## gallium nitride, (10-10) film, approximately 14 Å thick
HSE06@PBE results
calculated smallest direct gap: 2.897 eV